DFT results

At the PET-OMAD-S (machine-learned potential) level, orthorhombic Ga<sub>3</sub>BP<sub>3</sub>Sb in Pmm2 shows a min. optical phonon freq. at Γ (imag. as negative) of 63.69 cm⁻¹.